Simulation summary

V2W (Fd-3m), Fe_W, 25% Fe / PBEsol+DMFT / largest paramagnetic-state d-shell local moment at long times: 1.506 μ_B / largest equal-time local magnetic moment of any d shell: 2.275 μ_B
Hf5TiCuTe2 (Amm2) / vdW-DF2 (remark: doubtful: it includes the strain energy of another functional's geometry) / mixing enthalpy with respect to P-62m Hf6CuTe2 and P-62m Ti6CuTe2: 14.56 meV/atom